DFT results

| crystal | space group | case | functional | work function [eV] |
|---|---|---|---|---|
| In6Cu7 | #166 | (10-11) slab, 4.4 Å film | HSEsol | 4.27 |